Computed values

Rb3HoV2O8 (P-3m1) by PBE+U => a-axis lattice constant 6.072 angstrom, unit cell dimension c 8.009 angstrom
PtAu (P4/mmm), -1% biaxial strain in the (110) plane by DFT (PBEsol) => a-axis lattice constant 2.821 angstrom, unit cell dimension c 3.992 angstrom, mass density 20.50 g/cm3, ⟨dNN⟩ 2.803 angstrom, shortest Au nearest-neighbour distance 2.803 angstrom, longest Au–neighbour distance in the first coordination sphere 2.840 angstrom
CdSnSb₂ (R3m, #160), -1.5% biaxial strain in the (0001) plane by DFT (PBEsol) => a-axis lattice constant 4.553 angstrom, unit cell dimension c 22.58 angstrom, mass density 5.833 g/cm3, ⟨dNN⟩ 2.768 angstrom, shortest Sb nearest-neighbour distance 2.713 angstrom, longest Sb–neighbour distance in the first coordination sphere 2.893 angstrom
SnMgTe₂ (R3̄m, #166), at 3 GPa by DFT (PBEsol) => a-axis lattice constant 4.261 angstrom, unit cell dimension c 20.74 angstrom, mass density 6.084 g/cm3, ⟨dNN⟩ 2.967 angstrom, average of the 6 shortest interatomic distances from the Mg site 2.926 angstrom
Li2PbMgP2O8 (P-3), +0.8% uniaxial strain along [11-20] by DFT (PBE) => a-axis lattice constant 5.059 angstrom, unit cell dimension c 7.049 angstrom, mass density 4.603 g/cm3, ⟨dNN⟩ 1.744 angstrom, shortest Mg nearest-neighbour distance 2.114 angstrom, longest Mg–neighbour distance in the first coordination sphere 2.132 angstrom
Mn2Fe3Co3 (Pmm2), +3.6% uniaxial strain along [100] by DFT (PBEsol) (remark: doubtful) => a-axis lattice constant 2.520 angstrom, b 7.749 angstrom, unit cell dimension c 4.184 angstrom, mass density 9.232 g/cm3, ⟨dNN⟩ 2.388 angstrom, shortest Fe nearest-neighbour distance 2.371 angstrom
LaBiAl₂O₆ (P4₂/mcm, #132) by DFT (r2SCAN) => a-axis lattice constant 5.322 angstrom, unit cell dimension c 7.622 angstrom, mass density 7.658 g/cm3, ⟨dNN⟩ 2.020 angstrom, shortest Bi nearest-neighbour distance 2.488 angstrom, longest Bi–neighbour distance in the first coordination sphere 2.882 angstrom
NiFe (Cm, #8), +1% biaxial strain in the (001) plane by DFT (PBE) => a-axis lattice constant 8.139 angstrom, b 3.581 angstrom, unit cell dimension c 7.023 angstrom, mass density 8.312 g/cm3, ⟨dNN⟩ 2.481 angstrom, shortest Fe nearest-neighbour distance 2.468 angstrom [experimental value: unstrained NiFe (tetrataenite, P4/mmm): density 8.275 g/cm³ (calculated from cell)]
ZrTiO₄ (zirconium titanate) (Pmn2₁, #31) by DFT (PBE) => a-axis lattice constant 3.929 angstrom, b 6.279 angstrom, unit cell dimension c 9.368 angstrom, mass density 2.918 g/cm3, ⟨dNN⟩ 1.899 angstrom, shortest Zr nearest-neighbour distance 1.977 angstrom [experimental value: ZrTiO4 (orthorhombic, Pbcn): density 5.15 g/cm³ (theoretical density from unit cell)]
ScAlIn2N4 (P2/m), +1% biaxial strain in the (001) plane by DFT (PBE) => a-axis lattice constant 5.580 angstrom, b 3.234 angstrom, unit cell dimension c 5.513 angstrom, mass density 6.340 g/cm3, ⟨dNN⟩ 2.210 angstrom, shortest In nearest-neighbour distance 2.296 angstrom
HgZnSSe (P3m1, #156), -1% biaxial strain in the (11-20) plane by DFT (PBEsol) => a-axis lattice constant 4.005 angstrom, unit cell dimension c 6.717 angstrom, mass density 6.637 g/cm3, ⟨dNN⟩ 2.427 angstrom, shortest S nearest-neighbour distance 2.393 angstrom, longest S–neighbour distance in the first coordination sphere 2.495 angstrom
TaNbMo₂Al₁₂ (Pmmm, #47) by DFT (r2SCAN) => a-axis lattice constant 3.791 angstrom, b 7.660 angstrom, unit cell dimension c 8.412 angstrom, mass density 5.367 g/cm3, ⟨dNN⟩ 2.685 angstrom
GeS, sheet by DFT (PBE) => a-axis lattice constant 3.632 angstrom, b 4.538 angstrom, ⟨dNN⟩ 2.425 angstrom, z_max − z_min of the atomic positions 2.572 angstrom
Sr₂PbSnO₆ (P4/mmm, #123), at 5 GPa by DFT (r2SCAN) => a-axis lattice constant 5.809 angstrom, unit cell dimension c 4.106 angstrom, mass density 7.158 g/cm3, ⟨dNN⟩ 2.201 angstrom, average of the 6 shortest interatomic distances from the Pb site 2.084 angstrom
CaH₂O₂ (P3̄m1, #164) by PBE+D3(BJ) => a-axis lattice constant 3.588 angstrom, unit cell dimension c 4.756 angstrom, mass density 2.320 g/cm3, ⟨dNN⟩ 1.252 angstrom [experimental value: a = 3.58 Å (given as in-layer Ca-Ca distance), density 2240 kg/m³ (hexagonal, 298 K)]
InAlP₂ (R3m, #160), -2% biaxial strain in the (0001) plane by DFT (PBE) => a-axis lattice constant 3.969 angstrom, unit cell dimension c 80.45 angstrom, mass density 3.700 g/cm3, ⟨dNN⟩ 2.429 angstrom, shortest In nearest-neighbour distance 2.502 angstrom, longest In–neighbour distance in the first coordination sphere 2.575 angstrom
FePt₂Ni (P4/mmm, #123) by DFT (LDA) (remark: not the ground state) => a-axis lattice constant 3.788 angstrom, unit cell dimension c 3.591 angstrom, mass density 16.27 g/cm3, ⟨dNN⟩ 2.609 angstrom [experimental value: a = 3.871, c = 3.635 Å (ferronickelplatinum), density 15.39 g/cm³ (ferronickelplatinum, calculated from X-ray cell)]
Li₂FeOF₃ (P4₁, #76) by PBE+U => a-axis lattice constant 5.938 angstrom, unit cell dimension c 8.539 angstrom
Hf3Ti3Al6C10 (P3m1), at 10 GPa by DFT (r2SCAN) => a-axis lattice constant 3.225 angstrom, unit cell dimension c 26.32 angstrom, mass density 6.734 g/cm3, ⟨dNN⟩ 2.061 angstrom, average of the 6 shortest interatomic distances from the Ti site 2.250 angstrom
MgPbZnS₃ (Imm2, #44), at 6 GPa by DFT (PBE) => a-axis lattice constant 3.694 angstrom, b 5.516 angstrom, unit cell dimension c 11.30 angstrom, mass density 5.669 g/cm3, ⟨dNN⟩ 2.536 angstrom, shortest Mg nearest-neighbour distance 2.501 angstrom
IrCu3N (Pm-3m) by DFT (PBEsol) => a-axis lattice constant 3.813 angstrom, mass density 11.89 g/cm3, ⟨dNN⟩ 2.064 angstrom
Ta3Mo2CrN6 (P3m1), +0.5% biaxial strain in the (0001) plane by DFT (PBEsol) => a-axis lattice constant 2.863 angstrom, unit cell dimension c 16.85 angstrom, mass density 12.09 g/cm3, ⟨dNN⟩ 2.154 angstrom, shortest Ta nearest-neighbour distance 2.188 angstrom, longest Ta–neighbour distance in the first coordination sphere 2.215 angstrom
B₆N₅P (Cm, #8), +2.4% biaxial strain in the (001) plane by DFT (PBE) => a-axis lattice constant 10.26 angstrom, b 2.728 angstrom, unit cell dimension c 6.392 angstrom, mass density 3.210 g/cm3, ⟨dNN⟩ 1.615 angstrom, shortest P nearest-neighbour distance 1.811 angstrom
IrPtSi₂ (P2₁/m, #11), -1% biaxial strain in the (010) plane by DFT (PBE) => a-axis lattice constant 5.418 angstrom, b 3.615 angstrom, unit cell dimension c 6.034 angstrom, mass density 12.46 g/cm3, ⟨dNN⟩ 2.417 angstrom, shortest Ir nearest-neighbour distance 2.402 angstrom